Calculated properties

r²SCAN+U gives BiNiIn2O6 (bismuth nickel indium oxide) in R3, No. 146 an rms vibrational amplitude of bismuth along a single axis at T = 298 K of 0.072 angstrom, an rms vibrational amplitude of nickel along a single axis at T = 298 K of 0.074 angstrom, an rms vibrational amplitude of indium along a single axis at T = 298 K of 0.071 angstrom and an rms vibrational amplitude of oxygen along a single axis at T = 298 K of 0.086 angstrom.
r²SCAN with spin–orbit coupling predicts that electron transport in K2MgB4N4H20 in I41/a, No. 88 has a thermopower S with 1e+18 carriers/cm³ at 900 K of -637 μV/K, a thermopower S with 1e+19 carriers/cm³ at 900 K of -439 μV/K, a thermopower S with 1e+20 carriers/cm³ at 900 K of -244 μV/K and a thermopower S with 1e+21 carriers/cm³ at 900 K of -63 μV/K.
r²SCAN+rVV10 gives GeTe in Pnma a root-mean-square displacement of germanium atoms along a at 298 K of 0.144 angstrom, a root-mean-square displacement of germanium atoms along b at 298 K of 0.126 angstrom, a r.m.s. amplitude of thermal vibration of Ge along the c-axis at T = 298 K of 0.145 angstrom, a root-mean-square displacement of tellurium atoms along a at 298 K of 0.135 angstrom, a root-mean-square displacement of tellurium atoms along b at 298 K of 0.111 angstrom and a r.m.s. amplitude of thermal vibration of Te along the c-axis at T = 298 K of 0.141 angstrom.
r2SCAN meta-GGA gives MgRh2SnO6 (magnesium rhodium tin oxide) in R3, No. 146 (remark: signs depend on the cell's orientation) a Pockels tensor component r33 (electronic part) of -1.75 pm/V, a Pockels tensor component r22 (electronic part) of 0.96 pm/V, a Pockels tensor component r13 (electronic part) of 0.27 pm/V, a Pockels tensor component r11 (electronic part) of -0.26 pm/V, a Pockels tensor component r51 (electronic part) of 0.26 pm/V and a Pockels tensor component r41 (electronic part) of 0.00 pm/V.